Q: What does r2SCAN-D4/SMD//B3LYP-D4 give for ethylenediamine-mediated hydrolysis of the Si–Ge linkage in the SiGe model compound SiH2(GeH3)-GeH3 under aqueous conditions (with 3 extra explicit water molecules and 1 M etchant, via an associative route) (remark: this method missed its lab check; the change with temperature is unreliable; ωB97M-V's barriers for Ge and SiGe are far above those from measured etch rates)?
A: The log10 of the per-bond transition state theory rate in s⁻¹ at 80 °C in 1 M etchant is 1.6.

Task: estimate the DLPNO-CCSD(T)/CBS//B3LYP-D4 plus ωB97M-V/SMD solvation result for the aqueous cleavage of the Si-H bond of Si(SiH3)3-H (a cluster model of silicon) by acid hydrolysis with H3O⁺ (3 more waters included explicitly, 1 mol dm⁻³ etchant, proceeds directly with no adduct) (remark: this method missed its lab check; the change with temperature is unreliable; probably too high, as the hydronium must stay beside the bond).
Answer: log10 of the per-bond transition state theory rate in s⁻¹ at 80 °C in 1 M etchant -10.8 and log10 of the per-bond transition state theory rate in s⁻¹ at 160 °C in 1 M etchant -7.9

Q: What does ωB97M-V/C-PCM//B3LYP-D4 give for Ge–H bond cleavage in GeF3-H by F⁻ in aqueous solution (with 3 extra explicit water molecules and 1 M etchant, via an associative route) (remark: this method missed its lab check; the change with temperature is unreliable; ωB97M-V's barriers for Ge and SiGe are far above those from measured etch rates)?
A: The log10 of the per-bond transition state theory rate in s⁻¹ at 80 °C in 1 M etchant is -2.2.

Task: estimate the LC-ωPBE-D3(BJ)/SMD//B3LYP-D4 result for the oxidation of the Si–Sn linkage in the SiGeSn model compound SiH3–SnH3 with AcOOH in H2O (extra explicit H2O: 3, etchant: 1 mol/L, mechanism: one-step oxidation) (remark: this method missed its lab check; the change with temperature is unreliable).
Answer: log10 of the per-bond transition state theory rate in s⁻¹ at 80 °C in 1 M etchant -6.7

Q: What does ωB97M-V/C-PCM//B3LYP-D4 give for the aqueous cleavage of the Si-Si bond of Si(OH)2-Si on an edge of a ten-atom cage cut from silicon and capped with H, as on a (100) face (a cluster model of silicon) by OH⁻ (3 further explicit waters, etchant at 1 mol/L, associative path) (remark: this method missed its lab check; the change with temperature is unreliable)?
A: The log10 of the per-bond transition state theory rate in s⁻¹ at 80 °C in 1 M etchant is 4.6.

Task: estimate the r2SCAN-D4/SMD//B3LYP-D4 result for the aqueous cleavage of the Si-O bond of SiF3-OAs(OH)2 (a cluster model of arsenic-doped oxide) by OH⁻ (3 further explicit waters, etchant at 1 mol/L, associative path) (remark: this method missed its lab check; the change with temperature is unreliable).
Answer: log10 of the per-bond transition state theory rate in s⁻¹ at 80 °C in 1 M etchant 4.7

Q: What does LC-ωPBE-D3(BJ)/SMD//B3LYP-D4 give for F⁻-induced Si–O bond scission in Si(CH3)(OH)2–OSiH3 (low-k SiCOH cluster model) in aqueous solution (with 3 extra explicit water molecules and 1 M etchant, via an associative route) (remark: this method missed its lab check; the change with temperature is unreliable)?
A: The log10 of the per-bond transition state theory rate in s⁻¹ at 80 °C in 1 M etchant is 0.0.

Task: estimate the r2SCAN-D4/SMD//B3LYP-D4 result for the aqueous oxidation of the Si-Si bond of Si(SiH3)F2-SiH3 (a cluster model of silicon) by H2O2 with HCl (3 further explicit waters, etchant at 1 mol/L, its parts already together, multistep oxidation) (remark: this method missed its lab check; the change with temperature is unreliable).
Answer: log₁₀(k_TST/s⁻¹) per bond (80 °C, [preassociated etchant] = 1 M) 5.0

Task: estimate the LC-ωPBE-D3(BJ)/SMD//B3LYP-D4 result for Si–Ge bond cleavage in SiH(GeH3)(OH)-GeH3 (a cluster model of SiGe) by HF in aqueous solution (with 3 extra explicit water molecules and 1 M etchant, via an associative route) (remark: this method missed its lab check; the change with temperature is unreliable; ωB97M-V's barriers for Ge and SiGe are far above those from measured etch rates).
Answer: log10 of the per-bond transition state theory rate in s⁻¹ at 80 °C in 1 M etchant -1.3

Q: What does PBE0-D3(BJ)/SMD//B3LYP-D4 give for the aqueous cleavage of the Si-C bond of SiF3-CH3 (a cluster model of a low-k organosilicate) by F⁻ (1 further explicit water, etchant at 1 mol/L, associative path) (remark: this method missed its lab check; the change with temperature is unreliable; with so few waters the separated reactants lie too high, so the etchant seems too reactive)?
A: The log10 of the per-bond transition state theory rate in s⁻¹ at 80 °C in 1 M etchant is -6.1.

Q: What does LC-ωPBE-D3(BJ)/SMD//B3LYP-D4 give for HF2⁻-induced splitting of SiH2(OH)-Ge(SiH3)3 (SiGe model cluster) at its Si–Ge bond under aqueous conditions (with 3 extra explicit water molecules and 1 M etchant, via an associative route) (remark: this method missed its lab check; the change with temperature is unreliable; rough, as its top isn't a saddle; ωB97M-V's barriers for Ge and SiGe are far above those from measured etch rates)?
A: The log10 of the per-bond transition state theory rate in s⁻¹ at 80 °C in 1 M etchant is 2.2.

Task: estimate the LC-ωPBE-D3(BJ)/SMD//B3LYP-D4 result for the aqueous reaction of the HF2⁻ ion with B(OH)F-OSi(OH)3 (a model cluster for borosilicate glass) that breaks the B–O bond (with 3 extra explicit water molecules and 1 M etchant, via an associative route) (remark: this method missed its lab check; the change with temperature is unreliable).
Answer: log10 of the per-bond transition state theory rate in s⁻¹ at 80 °C in 1 M etchant 3.3

Task: estimate the r2SCAN-D4/SMD//B3LYP-D4 result for H2O2-driven In–P bond oxidation involving H3O⁺ in aqueous medium for a cluster mimicking InP (In(OH)2(H2O)-PH2) (stepwise oxidation by 1 molar preassociated etchant with 3 added explicit waters) (remark: this method missed its lab check; the change with temperature is unreliable; the metal has fewer neighbors than in many solids, so may react far more easily than its film; the metal may hold too few waters; ωB97M-V's barriers on metals are below measured ones).
Answer: log₁₀(k_TST/s⁻¹) per bond (80 °C, [preassociated etchant] = 1 M) 3.3

Task: estimate the PBE0-D3(BJ)/SMD//B3LYP-D4 result for Si nitride Si-N bond cleavage by HF2⁻ (Si(NH2)(OH)2-N(SiH3)2 cluster, aqueous phase) (with 3 extra explicit water molecules and 1 M etchant, via an associative route) (remark: this method missed its lab check; the change with temperature is unreliable; probably overstates the barrier, as another protonated group would leave first; ωB97M-V's Si-N barriers are far below those from measured etch rates).
Answer: log10 of the per-bond transition state theory rate in s⁻¹ at 80 °C in 1 M etchant 4.5

Task: estimate the r2SCAN-D4/SMD//B3LYP-D4 result for Si-O bond breaking (silylated oxide or low-k film cluster: Si(CH3)3-OSi(OH)3, etching species: H2F3⁻, solvent: water) (3 more waters included explicitly, 1 mol dm⁻³ etchant, proceeds directly with no adduct) (remark: this method missed its lab check; the change with temperature is unreliable).
Answer: log10 of the per-bond transition state theory rate in s⁻¹ at 80 °C in 1 M etchant 0.3

Task: estimate the ωB97M-V/C-PCM//B3LYP-D4 result for the aqueous cleavage of the Si-Sn bond of SiH2(OH)-SnH3 (a cluster model of SiGeSn) by HF (3 further explicit waters, etchant at 1 mol/L, associative path) (remark: this method missed its lab check; the change with temperature is unreliable).
Answer: log10 of the per-bond transition state theory rate in s⁻¹ at 80 °C in 1 M etchant 1.4